* fluorinated anatase TiO2 (101) slab with 10.3 F atoms per square nanometre, reaction Ti* + 4 F* + 4 SiH4(g) → Ti vacancy + TiH4(g) + 4 SiH3F(g) at a top Ti atom (originally bonded to 4 O and 2 F), 1.16 nm² supercell: r2SCAN+rVV10 (remark: this method missed its lab check on which materials etch) net reaction energy per atom removed 8.32 eV
* HfF4(-111), reaction Hf* + 4 F* + 3 HNMe2(g) → Hf vacancy + HfF(NMe2)3(g) + 3 HF(g) at a top Hf atom (originally bonded to 6 F), 1.78 nm² supercell: RPBE//r2SCAN+rVV10 (remark: r2SCAN+rVV10 missed its lab check on which materials etch) net reaction energy per atom removed 4.92 eV
* bulk CaF2 crystal (space group Fm-3m), etch reaction CaF2(s) + 2 H2(g) → CaH2(g) + 2 HF(g): RPBE//r2SCAN+rVV10 (remark: only r2SCAN+rVV10 has a lab check's verdict) net reaction energy per atom removed 7.65 eV
* fluorinated (-111) surface of monoclinic ZrO2 with 18.0 F atoms per nm², reaction Zr* + 4 F* + 3 Hdmae(g) → Zr vacancy + ZrF(dmae)3(g) + 3 HF(g) (dmae = 2-dimethylaminoethoxide) at a top Zr atom (originally bonded to 6 F; already out on the surface, 6.4 Å from its lattice site), for a reconstructed variant of the surface, lateral cell area 1.33 nm²: rev-vdW-DF2//r2SCAN+rVV10 (remark: r2SCAN+rVV10 missed its lab check on which materials etch; the surface has many rebuilt forms, and lower ones may exist; the surface is metastable, as it has a lower form) net reaction energy per atom removed 2.25 eV
* SnF4(001), reaction Sn* + 4 F* + 2 C2H6(g) → Sn vacancy + SnF2(C2H5)2(g) + 2 HF(g) at a top Sn atom (originally bonded to 6 F), 1.65 nm² supercell: HSE06-D3(BJ)//r2SCAN+rVV10 (remark: r2SCAN+rVV10 missed its lab check on which materials etch) net reaction energy per atom removed 4.86 eV
* ScF3(100) at its sixfold site, reaction Sc* + 3 F* + H(Me2amd)(g) → Sc vacancy + ScF2(Me2amd)(g) + HF(g) (Me2amd = N,N'-dimethylacetamidinate) at a top Sc atom (originally bonded to 6 F), 1.62 nm² cell: HSE06-D3(BJ)//r2SCAN+rVV10 (remark: r2SCAN+rVV10 missed its lab check on which materials etch; includes a rearrangement of the surface; the vacancy's form may be peculiar to r2SCAN+rVV10) net reaction energy per atom removed 4.91 eV